Calculated properties

* Hg3Ga3TeSe2I3 [P31m]: HSE06+D3 highest zone-center phonon frequency of the computed cell 262.4 cm^-1, enthalpy of mixing ΔH_mix from the P3m1 end members HgGaTeI and HgGaSeI -0.994 meV/atom
* Ta5W [P4/mmm]: r2SCAN+rVV10 D(E) averaged from about 0.2 eV below to about 0.2 eV above EF 1.092 states/eV per atom